{"compound": "bare (100) surface of MgO", "system": "etch step SOCl2(g) → Cl (on 1 Mg) + SOCl (on 2 Mg and 1 O) (SOCl2 breaking its S-Cl bond), periodic slab with a lateral area of 1.41 nm²", "method": "r2SCAN+rVV10", "remark": "charges from the smooth valence density", "Bader charge of the reacting Mg atom at the transition state [e]": 1.68, "Bader charge of the reacting O atom at the transition state [e]": -1.33, "Bader charge of the reacting S atom at the transition state [e]": 1.68, "Bader charge of the reacting Cl atom at the transition state [e]": -0.60}